fluorinated ($\bar{1}$11) face of monoclinic-phase HfO$_2$ carrying 18.3 fluorine atoms per square nanometer, surface Hf atom (bonded to 5 F and 2 O, and to N of the adsorbate; 1.0 Å below the adsorbate-free surface's top heavy atom) beside intact adsorbed Hf(NMe2)4, adsorbed at a surface density of 0.76 × 10¹⁴ per cm²
functional: r²SCAN+rVV10
remark: the surface is metastable, as it has a lower form; a bond of the surface opens
smallest bonded Hf–F distance: 2.02 Å
max. Hf-F bond distance: 2.24 Å
smallest bonded Hf–O distance: 2.12 Å
max. Hf-O bond distance: 2.73 Å
substrate–adsorbate bond distance d(Hf–N): 2.16 Å

Cl-terminated Si(100)-(2×1) (one Cl per dimer atom), Hf atom (in F4Hf; bonded to 4 F, and to Cl of the surface) of reacted HfF4 (turned into ClF4Hf (with Cl from the slab, on Si)), adsorbed at a surface density of 0.85 × 10¹⁴ per cm²
functional: r²SCAN+rVV10
remark: other products may be lower
smallest bonded Hf–F distance: 1.88 Å
max. Hf-F bond distance: 2.36 Å
Hf–Cl bond length to the surface: 2.34 Å
z coordinate relative to the highest non-hydrogen atom of the slab without adsorbate: 1.0 Å